Calculated properties

crystal, symmetry, system, theory, result
Al6Fe5, Immm, "(001) surface, 5.9 Å thick", PBEsol+DMFT, largest paramagnetic-state d-shell local moment at long times 2.010 μ_B; maximum short-time (τ = 0) d-shell moment 2.360 μ_B
CdRb2F4, I4/mmm, "(001) surface, 20.7 Å thick", r2SCAN+rVV10, γ_surf 0.29 J m⁻²
BiPd7Te2, I4/mmm, "(100) surface, 6.5 Å thick", DFT-r2SCAN, mean NN distance 2.675 Å; distance between the top and bottom atomic planes of the slab 5.180 Å; shortest interatomic distance 2.604 Å
Hf8C4N, R-3m, "Si substituting for C (site 1 of 2), 1 in 8", AM05, density of states within about 0.4 eV of the Fermi energy 0.378 states/eV per atom